DFT results

the step in which adsorbed CH3CO and adsorbed O react to give adsorbed CH2CO and adsorbed OH on Mo(110) was studied in RPBE//rev-vdW-DF2, where its E_act vs. separately adsorbed reactants equals 1.52 eV. Within RPBE//rev-vdW-DF2, the reaction HCl* + O* → OH* + Cl* on Si-terminated hexagonal MoSi2(10-11) is found to have an E_act vs. separately adsorbed reactants of 0.44 eV. Within RPBE//rev-vdW-DF2, the reaction Ti(CH3)2Cp2* + H* → Ti(CH3)2(Cp)* + CpH* on Al-terminated Al3Ti(110) (remark: only an estimate, as no saddle converged) is found to have an E_act vs. separately adsorbed reactants of 2.26 eV. N(CH3)2_ads + NH3_ads → HN(CH3)2_ads + NH2_ads over W(110) was studied in rev-vdW-DF2 (remark: this method missed its lab check), where its E_act vs. separately adsorbed reactants equals 0.75 eV. conversion of the ring substituent C(C)(CH) to C(C)2 in adsorbed cyclo[C(C(C)(CH))CCC(CH3)(O)CHCH] by O*, with formation of OH*, on Ru(10-11) was studied in RPBE//rev-vdW-DF2, where its E_act vs. separately adsorbed reactants equals 1.93 eV. the reaction H2* + Cl* → HCl* + H* on Si-terminated C54-TiSi2(111) was studied in rev-vdW-DF2 (remark: this method missed its lab check; DFT didn't follow the whole path), where its E_act vs. separately adsorbed reactants equals 0.92 eV. the reaction TaBr2* + H* → TaBr* + HBr* on Al-terminated Al3Ta(110) was studied in optB88-vdW//rev-vdW-DF2 (remark: the same calculation in rev-vdW-DF2 missed its lab check), where its E_act vs. separately adsorbed reactants equals 1.87 eV. the reaction CH3N(CH3)CHCHN(CH3)CH3* + O* → CH3N(CH3)CHCN(CH3)CH3* + OH* on Co(0001) was studied in optB88-vdW//rev-vdW-DF2 (remark: the same calculation in rev-vdW-DF2 missed its lab check), where its E_act vs. separately adsorbed reactants equals 0.96 eV.